According to transition-state theory on r2SCAN+rVV10, the reaction [C3H4F3S]* + HfCl4 → Cl* + [C3H4F3S]HfCl3 at a full inhibitor layer of CF3C2H4SH (bound by CF3C2H4SH → C3H4SF3* + ½ H2; 5.7 per nm²) on pristine Ru(0001) (1.57 nm² periodic slab, gas held at 10 Pa) (remark: not checked against measurements; an inhibitor lifts off the surface, over an unknown barrier; from a constrained structure, not a true saddle; includes a rearrangement of the surface; the top may be a constrained point on the way into the layer; with estimated vibrations) has a log10 of the net rate per site in s⁻¹, ignoring competing reactions (150 °C) of -24.1, a log10 of the net rate per site in s⁻¹, ignoring competing reactions (250 °C) of -19.6 and a log10 of the net rate per site in s⁻¹, ignoring competing reactions (350 °C) of -16.4.